DFT results

[DFT (PBEsol)] interstitial H solute at the [001] Σ5 (310) symmetric tilt grain boundary in L1₂-structured Al₃Sc, 1 solute atom per 1.06 nm² (remark: not checked against measurements): Rice-Wang change in the work of separation per solute atom (negative if embrittling) (solute left where the cleavage finds it) = -0.06 eV